First-principles data

Formula  Symmetry  System  Functional  Result
CsYNi4Hf4Te10  Cm  -  hybrid DFT (HSE06)  computed band gap 0.9 eV
D022 TaNi3  I4/mmm  (111) surface, no spin  DFT (r2SCAN)  surface energy 2.8 J/m2